DFT results

Crystal	Functional	Result
elementary step CH₃C(CH₂)C(CH₃)CH₂O* + * → CH₃C(CH₂)C(CH₃)CHO* + H* on Ru(10-15)	rev-vdW-DF2	breaking C-H bond distance at the TS 1.38 angstrom; ν_imag of the transition state (magnitude, slab frozen) 467 cm-1; net Bader charge of the adsorbate at the transition state -0.64 e; ZPE correction to Ea,fwd -0.16 eV
the reaction CHCHO* → CCHO* + H* on Mo(321)	rev-vdW-DF2	breaking C-H bond distance at the TS 1.43 angstrom; ν_imag of the transition state (magnitude, slab frozen) 688 cm-1; net Bader charge of the adsorbate at the transition state -1.55 e; ZPE correction to Ea,fwd -0.16 eV
step in which adsorbed C₂H₂ and adsorbed O react to give adsorbed CHC and adsorbed OH on Ir(111)	rev-vdW-DF2	breaking C-H bond distance at the TS 1.41 angstrom; H-O bond length in the transition state (forming bond) 1.24 angstrom; ν_imag of the transition state (magnitude, slab frozen) 1527 cm-1; net Bader charge of the adsorbate at the transition state -0.89 e; ZPE correction to Ea,fwd -0.15 eV